formula, space group, system, functional, result
InAl2NAs2, I-4m2, +3% biaxial strain in the (001) plane, HSE06 hybrid DFT, calculated band gap 0.72 eV
tetragonal InAgSiSe4, I-4, -, PET-MAD-S 1.6 (machine-learned potential), formation energy -0.54 eV atom⁻¹